First-principles data

* MoCl<sub>3</sub>/t-MoSi<sub>2</sub>(112) (Si-terminated): optB88-vdW//rev-vdW-DF2 (remark: the same calculation in rev-vdW-DF2 missed its lab check; some starts fell apart, so it may be short-lived) chemisorption or physisorption energy (negative if bound) -4.70 eV, formation energy, ΔE<sub>form</sub>, using solid Mo, HCl gas and H<sub>2</sub> gas as references -3.91 eV
* Rh(111) with adsorbed CH<sub>3</sub>C(CH<sub>3</sub>)O: optB88-vdW//rev-vdW-DF2 (remark: the same calculation in rev-vdW-DF2 missed its lab check) chemisorption or physisorption energy (negative if bound) -0.93 eV, formation energy taking CH<sub>4</sub>(g), H<sub>2</sub>O(g) and H<sub>2</sub>(g) as reference states 1.88 eV
* RuCpEt(CO)2 adsorbed on amorphous SiO2 with 2.1 OSiMe3 and 2.1 OH per nm², molecular adsorption, coverage 0.69 nm⁻²: ωB97M-V//r2SCAN+rVV10 (remark: not checked against measurements; one small patch, and a learned potential made the glass; the surface is metastable, as it has a lower form) E<sub>slab</sub>+ads − E<sub>slab</sub> − E<sub>ads</sub>,free -0.85 eV
* MoOI2 adsorbed on Mo(321): r2SCAN+rVV10//rev-vdW-DF2 (remark: the same calculation in rev-vdW-DF2 missed its lab check; a bond is so stretched that an adsorbate may be little more than its pieces; some starts fell apart, so it may be short-lived) chemisorption or physisorption energy (negative if bound) -7.83 eV, formation energy relative to Mo(s), HI(g), H<sub>2</sub>O(g) and H<sub>2</sub>(g) -7.03 eV
* SiMe3Cl adsorbed on Si(110), with one H on each top Si atom, molecular adsorption, coverage 0.80 nm⁻²: rev-vdW-DF2//r2SCAN+rVV10 (remark: not checked against measurements) E<sub>slab</sub>+ads − E<sub>slab</sub> − E<sub>ads</sub>,free -0.31 eV
* trimethyl(pyrrolidino)silane adsorbed on TiN(111), with a full layer of NH in the places of the next N, coverage 1.08 per nm², intact: rev-vdW-DF2 (remark: not checked against measurements; an idealized termination) E<sub>slab</sub>+ads − E<sub>slab</sub> − E<sub>ads</sub>,free -0.68 eV
* adsorbed HfCl<sub>4</sub> on fluorinated bixbyite-phase In<sub>2</sub>O<sub>3</sub>(111) with an F density of 10.1 nm⁻², molecular adsorption, coverage 0.56 nm⁻²: ωB97M-V//r2SCAN+rVV10 (remark: not checked against measurements; one of several forms of this termination; a bond of the surface opens) E<sub>slab</sub>+ads − E<sub>slab</sub> − E<sub>ads</sub>,free -2.62 eV
* Si<sub>2</sub>Cl<sub>6</sub> on fluorinated alpha-Al<sub>2</sub>O<sub>3</sub>(0001) with 15.3 bridge-bonded F per nm², molecular adsorption, coverage 0.73 nm⁻²: ωB97M-V//r2SCAN+rVV10 (remark: not checked against measurements) E<sub>slab</sub>+ads − E<sub>slab</sub> − E<sub>ads</sub>,free -0.47 eV
* SiH<sub>4</sub> adsorbate on a clean bixbyite Y<sub>2</sub>O<sub>3</sub>(111) slab, molecular adsorption, coverage 0.52 nm⁻²: RPBE-D3//r2SCAN+rVV10 (remark: not checked against measurements) E<sub>slab</sub>+ads − E<sub>slab</sub> − E<sub>ads</sub>,free -0.49 eV
* adsorbed Al(N(CH<sub>3</sub>)<sub>2</sub>)2[MeC(NMe)2] on the aluminum/cobalt-terminated (110) surface of CoAl, Me-amd: N,N'-dimethylacetamidinate: optB88-vdW//rev-vdW-DF2 (remark: the same calculation in rev-vdW-DF2 missed its lab check) chemisorption or physisorption energy (negative if bound) -2.26 eV, formation energy relative to Al(s), CH<sub>4</sub>(g), NH<sub>3</sub>(g) and H<sub>2</sub>(g) 4.05 eV
* adsorbed CH<sub>4</sub> on Al-terminated Al<sub>3</sub>Ti(110): RPBE//rev-vdW-DF2 (remark: the same calculation in rev-vdW-DF2 missed its lab check) chemisorption or physisorption energy (negative if bound) 0.05 eV
* MoO2Cl2 adsorbed on bare amorphous InGaZnO4, coverage 0.86 per nm², intact: rev-vdW-DF2//r2SCAN+rVV10 (remark: not checked against measurements; partly dissociated, with a bond stretched by over 18%; one small patch, and a learned potential made the glass; at best metastable, as a reacted form is lower in r2SCAN+rVV10) E<sub>slab</sub>+ads − E<sub>slab</sub> − E<sub>ads</sub>,free -2.45 eV
* adsorbed HI on the silicon-terminated (210) surface of HfSi (indexed with b < c < a): RPBE//rev-vdW-DF2 (remark: the same calculation in rev-vdW-DF2 missed its lab check) chemisorption or physisorption energy (negative if bound) -0.27 eV
* SiI<sub>4</sub> adsorbed on Ni-terminated δ-Ni<sub>2</sub>Si(100) (axes b < a < c): optB88-vdW//rev-vdW-DF2 (remark: the same calculation in rev-vdW-DF2 missed its lab check; some starts fell apart, so it may be short-lived) chemisorption or physisorption energy (negative if bound) -2.04 eV, formation energy taking HI(g), SiH<sub>4</sub>(g) and H<sub>2</sub>(g) as reference states -4.78 eV
* Cu(111) with adsorbed CH<sub>3</sub>C(O)NCH<sub>2</sub>: RPBE//rev-vdW-DF2 (remark: the same calculation in rev-vdW-DF2 missed its lab check) chemisorption or physisorption energy (negative if bound) -0.09 eV, formation energy relative to CH<sub>4</sub>(g), NH<sub>3</sub>(g), H<sub>2</sub>O(g) and H<sub>2</sub>(g) 5.25 eV
* HfCp2Me2 adsorbed on diamond(100)-(2×1), with one H on each dimer atom, coverage 0.99 per nm², intact: HSE06-D3//r2SCAN+rVV10 (remark: not checked against measurements) E<sub>slab</sub>+ads − E<sub>slab</sub> − E<sub>ads</sub>,free -0.65 eV